harmonic transition-state theory on rev-vdW-DF2 gives the reaction ring-C6* → chain-C6* on Mo(110) (chain-C6: a chain of bare carbon atoms, ring-C6: a ring of bare carbon atoms) (remark: this method missed its lab check on barriers; the saddle has no imaginary mode on a rigid slab; the barrier may be too low, as DFT didn't follow the whole path) a log10(k_1/s⁻¹), forward step, T = 200 °C of 5.8, a log10(k_1/s⁻¹), forward step, T = 300 °C of 7.1, a log10(k_1/s⁻¹), forward step, T = 400 °C of 8.1 and a log10 k_b(300 °C) in s⁻¹, backward reaction of -3.2.

harmonic transition-state theory on r²SCAN+rVV10//rev-vdW-DF2 predicts that the reaction (MeCp)* → cyclo[C(CH2)CHCHCHCH]* + H* on Ru(0001) (remark: the same calculation in rev-vdW-DF2 missed its lab check on barriers) has a log10(k_1/s⁻¹), forward step, T = 200 °C of 12.0, a log10(k_1/s⁻¹), forward step, T = 300 °C of 12.1, a log10(k_1/s⁻¹), forward step, T = 400 °C of 12.3 and a log₁₀(k_−1/s⁻¹), reverse step, per site with θ = 1 for each reacting adsorbate, T = 300 °C of 6.1.